Calculated properties

| formula | case | theory | effective coordination number (ECN) of Er | mean bond distance of Er to its bonded neighbours [Å] | effective coordination number (ECN) of Zr | mean bond distance of Zr to its bonded neighbours [Å] | effective coordination number (ECN) of O | mean bond distance of O to its bonded neighbours [Å] |
|---|---|---|---|---|---|---|---|---|
| Pca2₁ ZrO2 with 6.25% Er on cation sites, compensated by vacancies on 1.56% of O sites | 0% biaxial strain relative to the polar phase's (111) plane, lowest-energy orientation for this phase, one Zr30Er2O63 SQS cell | r²SCAN+rVV10 | 6.4 | 2.251 | 6.6 | 2.144 | 3.4 | 2.147 |